Computed values

According to r2SCAN, a neutral Sr vacancy in SrPdAg4 (space group F-43m) (24-atom cell, from the pure elements) has a formation enthalpy of 2.98 eV.